{"formula": "orthorhombic Mo3SnSe8", "sg": "Pmm2, no. 25", "xc": "rev-vdW-DF2", "D(E) averaged from about 0.4 eV below to about 0.4 eV above EF [states/eV per atom]": 0.271}
{"formula": "hexagonal Ca3Ag3SbPAs", "sg": "P-6, no. 174", "xc": "GGA-PBEsol", "atomic volume [Å³/atom]": 21}